BaZn2Si2 (I4/mmm) (r2SCAN structure) was studied in LAK + Boltzmann transport with a constant mean free path (remark: the same calculation in r2SCAN missed its lab check), where its Hall carrier density at 295 K from the absolute value of the average Hall coefficient equals 1.05 ×10²² cm⁻³ and its Hall-effect mobility at 295 K per nm of carrier mean free path equals 1.92 cm² V⁻¹ s⁻¹.
CaCu5-type YCu5 (P6/mmm) (r2SCAN structure) was studied in HSE06 + Boltzmann transport with a constant mean free path (remark: the same calculation in r2SCAN missed its lab check; so anisotropic that a polycrystal's value can lie far from the mean), where its Hall carrier density at 295 K from the absolute value of the average Hall coefficient equals 3.40 ×10²² cm⁻³ and its Hall-effect mobility at 295 K per nm of carrier mean free path equals 1.89 cm² V⁻¹ s⁻¹.
Within r2SCAN + Boltzmann transport with a constant mean free path, Bi7Cu4S12 (C2/m) (r2SCAN structure, axes b < c < a) (remark: this method missed its lab check; so anisotropic that a polycrystal's value can lie far from the mean) is found to have a Hall carrier density at 295 K from the absolute value of the average Hall coefficient of 0.0825 ×10²² cm⁻³ and a Hall-effect mobility at 295 K per nm of carrier mean free path of 9.52 cm² V⁻¹ s⁻¹.
La$_2$Au (Pnma) (crystal structure from r2SCAN, cell edges b, a, c in order of increasing length) was studied in HSE06 + Boltzmann transport with a constant mean free path (remark: the same calculation in r2SCAN missed its lab check; so anisotropic that a polycrystal's value can lie far from the mean), where its Hall carrier density at 295 K from the absolute value of the average Hall coefficient equals 2.18 ×10²² cm⁻³ and its Hall-effect mobility at 295 K per nm of carrier mean free path equals 1.37 cm² V⁻¹ s⁻¹.
CoTe$_2$ (P$\bar{3}$m1) (at the r2SCAN equilibrium geometry) was studied in r2SCAN + SOC + Boltzmann transport with a constant mean free path (remark: the same calculation in r2SCAN missed its lab check; without dispersion, so weakly bound layers or chains may lie too far apart; so anisotropic that a polycrystal's value can lie far from the mean), where its Hall carrier density at 295 K from the absolute value of the average Hall coefficient equals 2.02 ×10²² cm⁻³ and its Hall-effect mobility at 295 K per nm of carrier mean free path equals 1.85 cm² V⁻¹ s⁻¹.
Within LAK + Boltzmann transport with a constant mean free path, CuBi (Pmma) (r2SCAN structure, axes b < a < c) (remark: the same calculation in r2SCAN missed its lab check; without dispersion, so weakly bound layers or chains may lie too far apart; so anisotropic that a polycrystal's value can lie far from the mean) is found to have a Hall carrier density at 295 K from the absolute value of the average Hall coefficient of 7.70 ×10²² cm⁻³ and a Hall-effect mobility at 295 K per nm of carrier mean free path of 0.413 cm² V⁻¹ s⁻¹.
Within r2SCAN + Boltzmann transport with a constant mean free path, NiTe (R$\bar{3}$m) (at the r2SCAN equilibrium geometry) (remark: this method missed its lab check; without dispersion, so weakly bound layers or chains may lie too far apart) is found to have a Hall carrier density at 295 K from the absolute value of the average Hall coefficient of 3.42 ×10²² cm⁻³ and a Hall-effect mobility at 295 K per nm of carrier mean free path of 1.57 cm² V⁻¹ s⁻¹.
Within HSE06 + Boltzmann transport with a constant mean free path, orthorhombic CoSb$_2$ (r²SCAN meta-GGA geometry, axes labelled b, a, c from longest to shortest) (remark: the same calculation in r2SCAN missed its lab check; so anisotropic that a polycrystal's value can lie far from the mean) is found to have a Hall carrier density at 295 K from the absolute value of the average Hall coefficient of 0.685 ×10²² cm⁻³ and a Hall-effect mobility at 295 K per nm of carrier mean free path of 3.68 cm² V⁻¹ s⁻¹.
Zr6CoAs2 (P-62m) (r2SCAN structure) was studied in LAK + Boltzmann transport with a constant mean free path (remark: the same calculation in r2SCAN missed its lab check; so anisotropic that a polycrystal's value can lie far from the mean), where its Hall carrier density at 295 K from the absolute value of the average Hall coefficient equals 2.00 ×10²² cm⁻³ and its Hall-effect mobility at 295 K per nm of carrier mean free path equals 1.96 cm² V⁻¹ s⁻¹.
YRuSi (Pnma) (r2SCAN structure, axes b < a < c) was studied in PBEsol + Boltzmann transport with a constant mean free path (remark: the same calculation in r2SCAN missed its lab check; so anisotropic that a polycrystal's value can lie far from the mean), where its Hall carrier density at 295 K from the absolute value of the average Hall coefficient equals 1.08 ×10²² cm⁻³ and its Hall-effect mobility at 295 K per nm of carrier mean free path equals 3.43 cm² V⁻¹ s⁻¹.
Within r2SCAN + SOC + Boltzmann transport with a constant mean free path, Hf$_5$Sn$_4$ (P6$_3$/mcm) (at the r2SCAN equilibrium geometry) (remark: the same calculation in r2SCAN missed its lab check; so anisotropic that a polycrystal's value can lie far from the mean) is found to have a Hall carrier density at 295 K from the absolute value of the average Hall coefficient of 2.17 ×10²² cm⁻³ and a Hall-effect mobility at 295 K per nm of carrier mean free path of 1.18 cm² V⁻¹ s⁻¹.
antiperovskite Sc$_3$AlC (at the r2SCAN equilibrium geometry) was studied in LAK + Boltzmann transport with a constant mean free path (remark: the same calculation in r2SCAN missed its lab check), where its Hall carrier density at 295 K from the absolute value of the average Hall coefficient equals 0.0659 ×10²² cm⁻³ and its Hall-effect mobility at 295 K per nm of carrier mean free path equals 6.37 cm² V⁻¹ s⁻¹.
CaBe$_2$Ge$_2$ (P4/nmm) (at the r2SCAN equilibrium geometry) was studied in HSE06 + Boltzmann transport with a constant mean free path (remark: the same calculation in r2SCAN missed its lab check; so anisotropic that a polycrystal's value can lie far from the mean), where its Hall carrier density at 295 K from the absolute value of the average Hall coefficient equals 1.24 ×10²² cm⁻³ and its Hall-effect mobility at 295 K per nm of carrier mean free path equals 2.32 cm² V⁻¹ s⁻¹.
orthorhombic Ni$_3$Sb (relaxed using the r2SCAN functional, a the shortest axis and b the longest) was studied in HSE06 + Boltzmann transport with a constant mean free path (remark: the same calculation in r2SCAN missed its lab check), where its Hall carrier density at 295 K from the absolute value of the average Hall coefficient equals 32.7 ×10²² cm⁻³ and its Hall-effect mobility at 295 K per nm of carrier mean free path equals 0.225 cm² V⁻¹ s⁻¹.
Within r2SCAN + Boltzmann transport with a constant mean free path, Ti$_5$Ge$_3$ (P6$_3$/mcm) (at the r2SCAN equilibrium geometry) (remark: this method missed its lab check; the bands' parts of the mean Hall coefficient nearly cancel, so unequal scattering could change even its sign) is found to have a Hall carrier density at 295 K from the absolute value of the average Hall coefficient of 5.46 ×10²² cm⁻³ and a Hall-effect mobility at 295 K per nm of carrier mean free path of 0.487 cm² V⁻¹ s⁻¹.
spinel CuCo$_2$S$_4$ (at the r2SCAN equilibrium geometry) was studied in r2SCAN + Boltzmann transport with a constant mean free path (remark: this method missed its lab check), where its Hall carrier density at 295 K from the absolute value of the average Hall coefficient equals 1.27 ×10²² cm⁻³ and its Hall-effect mobility at 295 K per nm of carrier mean free path equals 2.43 cm² V⁻¹ s⁻¹.
Within r2SCAN + Boltzmann transport with a constant mean free path, TiCuGe (Pnma) (crystal structure from r2SCAN, cell edges b, a, c in order of increasing length) (remark: this method missed its lab check) is found to have a Hall carrier density at 295 K from the absolute value of the average Hall coefficient of 2.81 ×10²² cm⁻³ and a Hall-effect mobility at 295 K per nm of carrier mean free path of 1.14 cm² V⁻¹ s⁻¹.
LuRu$_3$B$_2$ (P6/mmm) (at the r2SCAN equilibrium geometry) was studied in HSE06 + Boltzmann transport with a constant mean free path (remark: the same calculation in r2SCAN missed its lab check), where its Hall carrier density at 295 K from the absolute value of the average Hall coefficient equals 4.62 ×10²² cm⁻³ and its Hall-effect mobility at 295 K per nm of carrier mean free path equals 1.31 cm² V⁻¹ s⁻¹.
ZrCuGe (Pnma) (crystal structure from r2SCAN, cell edges b, a, c in order of increasing length) was studied in LAK + Boltzmann transport with a constant mean free path (remark: the same calculation in r2SCAN missed its lab check), where its Hall carrier density at 295 K from the absolute value of the average Hall coefficient equals 2.32 ×10²² cm⁻³ and its Hall-effect mobility at 295 K per nm of carrier mean free path equals 1.35 cm² V⁻¹ s⁻¹.
TiPdGe (Pnma) (crystal structure from r2SCAN, cell edges b, a, c in order of increasing length) was studied in r2SCAN + SOC + Boltzmann transport with a constant mean free path (remark: the same calculation in r2SCAN missed its lab check; its Fermi surface is small, so slight doping could change this greatly), where its Hall carrier density at 295 K from the absolute value of the average Hall coefficient equals 0.142 ×10²² cm⁻³ and its Hall-effect mobility at 295 K per nm of carrier mean free path equals 2.66 cm² V⁻¹ s⁻¹.
Within r2SCAN + Boltzmann transport with a constant mean free path, beta-Mn-type Mo$_3$Re$_2$C (at the r2SCAN equilibrium geometry) (remark: this method missed its lab check; the bands' parts of the mean Hall coefficient nearly cancel, so unequal scattering could change even its sign) is found to have a Hall carrier density at 295 K from the absolute value of the average Hall coefficient of 9.37 ×10²² cm⁻³ and a Hall-effect mobility at 295 K per nm of carrier mean free path of 0.346 cm² V⁻¹ s⁻¹.
Within HSE06 + Boltzmann transport with a constant mean free path, antiperovskite Y$_3$InC (at the r2SCAN equilibrium geometry) (remark: the same calculation in r2SCAN missed its lab check; its Fermi surface is small, so slight doping could change this greatly) is found to have a Hall carrier density at 295 K from the absolute value of the average Hall coefficient of 0.0310 ×10²² cm⁻³ and a Hall-effect mobility at 295 K per nm of carrier mean free path of 7.98 cm² V⁻¹ s⁻¹.
Within PBEsol + Boltzmann transport with a constant mean free path, purple plague (AuAl2) (Fm-3m) (r2SCAN structure) (remark: the same calculation in r2SCAN missed its lab check) is found to have a Hall carrier density at 295 K from the absolute value of the average Hall coefficient of 3.29 ×10²² cm⁻³ and a Hall-effect mobility at 295 K per nm of carrier mean free path of 1.88 cm² V⁻¹ s⁻¹.
Within LAK + Boltzmann transport with a constant mean free path, PbNbS$_2$ (P6$_3$/mmc) (at the r2SCAN equilibrium geometry) (remark: the same calculation in r2SCAN missed its lab check; so anisotropic that a polycrystal's value can lie far from the mean) is found to have a Hall carrier density at 295 K from the absolute value of the average Hall coefficient of 0.641 ×10²² cm⁻³ and a Hall-effect mobility at 295 K per nm of carrier mean free path of 4.11 cm² V⁻¹ s⁻¹.
D023 Al3Zr (I4/mmm) (r2SCAN structure) was studied in r2SCAN + SOC + Boltzmann transport with a constant mean free path (remark: the same calculation in r2SCAN missed its lab check), where its Hall carrier density at 295 K from the absolute value of the average Hall coefficient equals 6.26 ×10²² cm⁻³ and its Hall-effect mobility at 295 K per nm of carrier mean free path equals 0.518 cm² V⁻¹ s⁻¹.
SrAg$_2$Ge$_2$ (I4/mmm) (at the r2SCAN equilibrium geometry) was studied in r2SCAN + Boltzmann transport with a constant mean free path (remark: this method missed its lab check; the bands' parts of the mean Hall coefficient nearly cancel, so unequal scattering could change even its sign), where its Hall carrier density at 295 K from the absolute value of the average Hall coefficient equals 72.6 ×10²² cm⁻³ and its Hall-effect mobility at 295 K per nm of carrier mean free path equals 0.0541 cm² V⁻¹ s⁻¹.
Within r2SCAN + Boltzmann transport with a constant mean free path, SrNi$_5$P$_3$ (Cmcm) (relaxed using the r2SCAN functional, a the shortest axis and b the longest) (remark: this method missed its lab check; the bands' parts of the mean Hall coefficient nearly cancel, so unequal scattering could change even its sign) is found to have a Hall carrier density at 295 K from the absolute value of the average Hall coefficient of 7.51 ×10²² cm⁻³ and a Hall-effect mobility at 295 K per nm of carrier mean free path of 0.395 cm² V⁻¹ s⁻¹.
LaPt$_2$Ge$_2$ (P4/nmm) (at the r2SCAN equilibrium geometry) was studied in PBEsol + Boltzmann transport with a constant mean free path (remark: the same calculation in r2SCAN missed its lab check; so anisotropic that a polycrystal's value can lie far from the mean), where its Hall carrier density at 295 K from the absolute value of the average Hall coefficient equals 20.2 ×10²² cm⁻³ and its Hall-effect mobility at 295 K per nm of carrier mean free path equals 0.233 cm² V⁻¹ s⁻¹.
Nb$_3$Ir (Pm$\bar{3}$n) (at the r2SCAN equilibrium geometry) was studied in HSE06 + Boltzmann transport with a constant mean free path (remark: the same calculation in r2SCAN missed its lab check; the mean Hall coefficient's sign depends on the scattering that is assumed), where its Hall carrier density at 295 K from the absolute value of the average Hall coefficient equals 7.61 ×10²² cm⁻³ and its Hall-effect mobility at 295 K per nm of carrier mean free path equals 0.496 cm² V⁻¹ s⁻¹.
Within PBEsol + Boltzmann transport with a constant mean free path, B2 MgAu (Pm$\bar{3}$m) (at the r2SCAN equilibrium geometry) (remark: the same calculation in r2SCAN missed its lab check) is found to have a Hall carrier density at 295 K from the absolute value of the average Hall coefficient of 16.6 ×10²² cm⁻³ and a Hall-effect mobility at 295 K per nm of carrier mean free path of 0.430 cm² V⁻¹ s⁻¹.
Within r2SCAN + Boltzmann transport with a constant mean free path, γ-TiCu (P4/nmm) (r2SCAN structure) (remark: this method missed its lab check) is found to have a Hall carrier density at 295 K from the absolute value of the average Hall coefficient of 6.24 ×10²² cm⁻³ and a Hall-effect mobility at 295 K per nm of carrier mean free path of 0.889 cm² V⁻¹ s⁻¹.
Within LAK + Boltzmann transport with a constant mean free path, YIr4B4 (P42/n) (r2SCAN structure) (remark: the same calculation in r2SCAN missed its lab check; so anisotropic that a polycrystal's value can lie far from the mean) is found to have a Hall carrier density at 295 K from the absolute value of the average Hall coefficient of 2.88 ×10²² cm⁻³ and a Hall-effect mobility at 295 K per nm of carrier mean free path of 0.712 cm² V⁻¹ s⁻¹.